Task: estimate the r2SCAN meta-GGA result for the (010) surface of Hf2Ni3Ga5 (space group Cmc21) (no spin).
Answer: electron work function 4.6 eV

Task: estimate the HSE06 hybrid DFT result for RaMn2Sb2 (space group P-3m1).
Answer: calculated band-gap energy 0.8 eV

Task: estimate the r2SCAN meta-GGA result for the (100) surface of LiCaSb (space group Pnma).
Answer: specific surface energy 0.8 J/m^2

Task: estimate the r2SCAN meta-GGA result for beta-ThNi2P2.
Answer: magnetic moment 0.0 μB/atom